Simulation summary

PET-MAD-S 1.6 (machine-learned potential) predicts that VMnP₂ (space group Pmn2₁) (uniaxial [100] strain of -3%) has a mean atomic volume of 11.9 Å³ per atom.

r2SCAN+rVV10 predicts that ordered WSe₁.₅Te₀.₅ (space group P3m1) (remark: doubtful: it includes the strain energy of another functional's geometry) has an enthalpy of formation of -0.44 eV per atom.

PBEsol predicts that ordered Ba₀.₅Ca₀.₅FBr (space group R3m) has an effective mass of electrons of 0.43 m_0.

GLLB-SC predicts that Sn3SiO8 (space group P2/m) (at 10 GPa) has an effective mass of electrons of 0.31 m_0.

MACE-MPA-0+D3(BJ) (machine-learned potential) gives GaAlO₃ (space group Cm) a mean atomic volume of 10.1 Å³ per atom.

PBE+D3(BJ) gives Al3B5N8 (space group Pm) a calculated band gap Eg of 2.38 eV.

BLYP gives a sheet of PbBr2 (+4.8% biaxial strain in its plane) an electron affinity χ of 4.16 eV.

PBEsol predicts that Ag₂CrRu₂ (space group I4/mmm) (7.5 GPa) has a density of states within about 0.2 eV of the Fermi energy of 0.980 states/eV per atom.